Formula, Symmetry, Case, Functional, Remark, Surface formation energy [J/m^2]
copper zinc gallium selenide (CuZn2GaSe4), #82, (102) surface plane, r2SCAN meta-GGA, -, 0.4
bismuth indium sulfide (BiInS2), #166, (10-14) surface plane, r2SCAN+rVV10, perhaps lowered by a distortion, 0.3